First-principles data

Calculations on AuCu2Pt in Pmmm, No. 47 with r2SCAN yield a plasma frequency of 6.46 eV, a rms Fermi velocity of 8.85 ×10⁵ m/s, a resistivity times mean free path of 10.8 ×10⁻¹⁶ Ω m², a lowest plasma frequency of 6.24 eV, a highest plasma frequency of 6.74 eV and a resistivity times mean free path along best axis of 10.2 ×10⁻¹⁶ Ω m².